Simulation summary

rhombohedral Ge5S2Se3 (space group R-3m, rhombohedral) by DFT-PBE -> enthalpy of formation -0.2 eV atom⁻¹
Al4SbN3 (space group Cm) by MACE-MPA-0 (machine-learned potential) -> enthalpy of formation -0.8 eV atom⁻¹